Computed values

| Compound | Case | Theory | Remark | Share of the named motion in the band [%] |
|---|---|---|---|---|
| otherwise H-terminated Si(110) | band of the bend of SiH bonded to Si (mixed with the bend of SiH bonded to three Si; one mode per cell) at the reacting site after the step SiH3* → SiH* + H2(g) (at two bonded surface atoms (Si-SiH3 and Si-H)), lateral cell size 1.3 nm² | r2SCAN+rVV10 | the product may have lower forms | 56 |
| β-Si3N4(0001) with 6.0 NH2 and 6.0 NH per nm² | band of the rock of NH2 bonded to N (mixed with the bend of NH bonded to Mo and N; one mode per cell) at the reacting site after the step N-MoF5* + N2H4 → N-MoF4(NHNH2)* + HF (earlier: MoF6 binds at N-H and loses F as HF; one surface proton had also moved), 1.5 nm² cell | r2SCAN+rVV10 | the product may have lower forms | 50 |
| amorphous SiO2 with 4.1 OH per nm² | band of the Si-O stretch of OH bonded to Mo and Si (mixed with the motion of the slab's own bonds; one mode per cell) at the reacting site before the step O-H* + O-MoCl4* → (O)2MoCl3* + HCl (earlier: MoCl5 binds at O-H and loses Cl as HCl), 1.5 nm² cell | r2SCAN+rVV10 | one small patch, and a learned potential made the glass; less sure, as it couples to atoms that were held | 46 |
| hydroxylated m-HfO<sub>2</sub>(-111) surface (OH coverage: 2.3 nm⁻² terminal, 2.3 nm⁻² bridging) | band of the skeletal bend at CH bonded to two C (mixed with the skeletal bend at C bonded to two C and N; the 2nd highest in wavenumber of 3 such; 2 modes per cell) at the reacting site after the step OH* + aniline → NHPh* + H2O, lateral cell size 1.3 nm² | r2SCAN+rVV10 | the product may have lower forms | 38 |
| clean Ru(0001) | band of the rock of CH3 bonded to O (mixed with the up-and-down vibration of H bonded to three Ru; 2 modes per cell) at the reacting site before the step OMe* + H* → MeOH (earlier: MeOH dissociates at a bond to H), lateral cell size 1.0 nm² | r2SCAN+rVV10 | - | 74 |
| bare Cu(111) | band of the skeletal bend at CH bonded to two C (mixed with the skeletal bend at CH bonded to two C and Cu; skeletal bend at C bonded to two C and N; the highest in wavenumber of 5 such; one mode per cell) at the reacting site after the step aniline → NHPh* + H* (aniline dissociates at a bond to H), 0.9 nm² cell | r2SCAN+rVV10 | the product may have lower forms | 38 |
| hydroxylated α-Al<sub>2</sub>O<sub>3</sub>(0001) slab bearing 15.3 bridging OH per square nanometer of surface | band of the bend of OH bonded to two Al (mixed with the rock of CH3 bonded to Si; the lower in wavenumber of 2 such; 2 modes per cell) at the reacting site after the step O-H* + SiMe2(NMe2)2 → O-SiMe2(NMe2)* + HNMe2, lateral cell size 1.4 nm² | r2SCAN+rVV10 | the product may have lower forms; less sure, as it couples to atoms that were held | 62 |
| clean Mo(110) | band of the twist of CH2 bonded to C and S (mixed with the rock of CH3 bonded to C; one mode per cell) at the reacting site after the step EtSH → SEt* + H* (EtSH dissociates at a bond to H), lateral cell size 1.1 nm² | r2SCAN+rVV10 | the product may have lower forms | 51 |